Calculated properties

compound	symmetry	system	functional	remark	density of states within about 0.4 eV of the Fermi energy [states/eV per atom]
Mg3Ga	Pmmn	Al substituting for Ga, 1 in 8	HLE17	doubtful	0.406